- isolated neutral Mn–Sb atom pair, lowest electronic state found, classical scattering by the repulsive part of the potential, by centre-of-mass energy: scalar-relativistic PBE0 (remark: not checked against measurements) diffusion cross section at 100 eV 4.56 Å², diffusion cross section at 300 eV 2.81 Å², diffusion cross section at 1000 eV 1.47 Å², diffusion cross section at 3000 eV 0.776 Å²